Q: What does hybrid DFT (HSE06) give for Co2InAg3Cu4 [Amm2]?
A: The total magnetic moment per atom is 0.37 Bohr magnetons per atom.

Task: estimate the DFT (PBEsol) result for Mn₂VS₄ [C2/m].
Answer: total magnetic moment per atom 0.74 Bohr magnetons per atom

Task: estimate the DFT (PBEsol) result for Rb₂LiNiF₆ [Fm3̄m] (ferromagnetic).
Answer: total magnetic moment per atom 0.10 Bohr magnetons per atom

Q: What does DFT (PBEsol) give for Hf₄MnFe₃ [P4/mmm] (at 2 GPa)?
A: The total magnetic moment per atom is 0.00 Bohr magnetons per atom.